{"compound": "Pd10ZnCd", "space_group": "P4/mmm", "method": "r²SCAN", "D(E) averaged from about 0.4 eV below to about 0.4 eV above E_F [states/eV per atom]": 1.169, "enthalpy of mixing ΔH_mix from the P4/mmm end members Pd5Zn and Pd5Cd [meV atom⁻¹]": 16.95}